CsTlF2 in Amm2 by DFT-LDA -> volume per atom 22.9 Å³ per atom